Formula  Space group  System  Method  Remark  Result  measured
Pt₆TeSe₁₀S  -  isolated sheet  PET-OMat-S (machine-learned potential)  -  E_f -0.39 eV/atom  -
CoFe₂  -  (010) surface slab, parent-cubic {110} orientation, thickness of about 8 Å, with replacement of the outermost iron by ruthenium  GGA-PBEsol  -  ⟨dNN⟩ 2.405 angstrom; distance between the outermost atomic planes 7.167 angstrom; nearest-neighbor distance between a substituted site and the rest of the film 2.426 angstrom  -
GaIn₂AlAs₃P  Cm  -  PET-OMat-S+D3(BJ) (machine-learned potential)  -  E_f -0.26 eV/atom  -
NbZr2TiSi4  Pm  -  DFT-LDA  doubtful: it includes the strain energy of another functional's geometry  E_f -0.85 eV/atom  -
(101) Ru₅NbTi₄ surface  P4/m  film thickness 11.2 Å  r2SCAN+rVV10  -  work function 3.84 eV  -
ordered Zr₀.₅Ti₀.₅Si  Pmn2₁  -  r²SCAN  -  bulk elastic modulus 151 GPa  -
Sn₃ZrSe₂S₆  C2/m  -  PET-MAD-S 1.6+D3(BJ) (machine-learned potential)  -  VRH shear modulus G 19.19 GPa; Young's modulus (Voigt–Reuss–Hill average) 48.90 GPa; maximum phonon frequency at Γ (simulation cell) 342.1 1/cm; ΔH_mix relative to ZrSn₃Se₈ (P-3m1) and ZrSn₃S₈ (P-3m1) 3.619 meV atom⁻¹; Voigt-Reuss-Hill Poisson ratio ν_VRH 0.274  -
ZrTiTe3Se  -  sheet  HSE03  doubtful: the k-points may have missed a band edge, or a crossing of bands  electron affinity χ 4.85 eV  -
BiSbI₆  R3  -  revPBE+D3  -  mh* (harmonic average over directions) 1.444 mₑ  -
Cu₃AsSe₄  Fmm2  -  r²SCAN  -  lattice parameter a 7.869 angstrom; cell length b 7.870 angstrom; c-axis lattice parameter 11.07 angstrom; density 5.635 g/cc; ⟨dNN⟩ 2.393 angstrom; mean As–neighbor distance (4 nearest neighbors) 2.455 angstrom  Cu3AsSe4 (sphalerite): density 5.61 g/cm³ (experimental)
ordered In₀.₂Al₀.₈P  Cm  neutral Al vacancy defect (site 1 of 4), 30-atom supercell  DFT-LDA  doubtful: the moment doesn't fit the electron count, so bands are partly filled on this k-mesh  net μ_spin per cell 1.991 Bohr magnetons; max. atomic spin moment ms 0.489 Bohr magnetons  -
Mg2Zn2S3Se  P3m1  neutral Mg interstitial, 32-atom cell  HSE06@PBE  -  computed widest DOS gap near the Fermi level EF 1.288 eV; computed HOMO-LUMO energy gap ΔEHL 1.288 eV  -